{"compound": "Pca2_1 Hf0.5Zr0.5O2(001) ferroelectric capacitor with Si-terminated CoSi2(001) electrodes under short-circuit boundary conditions", "system": "8 cation planes thick, ordered alloy, fluorite-type CoSi2 strained to fit the film, abrupt single-domain model, polarization counted from cubic fluorite, with 1 O added for each outermost cation at its top interface, polarized away from the top interface", "method": "r2SCAN+rVV10", "remark": "not checked against measurements; the electrode is strained by up to 5.1%", "electron barrier shift ΔΦe at the upper interface (nonstoichiometric minus stoichiometric) [eV]": -0.14}